Simulation summary

Calculations on a Ge-vacancy complex ($\mathrm{Va_{Si}}$–$\mathrm{Ge_{Si}}$) in silicon-I (net spin 0 μB at charge 0 and 1 μB at charge -1, in a metastable form at charge -1) with HSE06 (remark: the spin is unsure; such barriers missed their lab check, and real ones can be far lower) yield an activation barrier for capture of an electron at charge 0, Marcus model of 0.05 eV and a hole capture barrier from Marcus theory (initial charge state -1) of 0.39 eV. Calculations on a substitutional N impurity at the O site in monoclinic hafnium oxide (on the O site with 3 Hf neighbours at a mean 2.08 Å, net spin 0 μB at charge +3 and 1 μB at charge +2, in a metastable form at charge +3) with r2SCAN (remark: one charge is never the lowest (negative U); a lower electronic state was found; one charge would lose its carrier to a band; the host also self-traps holes; from an extrapolated curve; such barriers missed their lab check, and real ones can be far lower) yield a hole capture barrier from Marcus theory (initial charge state +2) of 0.34 eV. Calculations on interstitial Pt in β-silicon nitride [P6$_{3}$/m, no. 176] (net spin 0 μB at charge 0 and 1 μB at charge -1) with DD-r2SCAN (remark: one charge is never the lowest (negative U); such barriers missed their lab check, and real ones can be far lower) yield an activation barrier for capture of an electron at charge 0, Marcus model of 0.25 eV. Calculations on a Si-on-C antisite in 4H-silicon carbide (on the quasi-cubic site of C, net spin 1 μB at charge +1 and 0 μB at charge 0) with HISS (remark: such barriers missed their lab check, and real ones can be far lower) yield a hole capture barrier from Marcus theory (initial charge state 0) of 0.00 eV.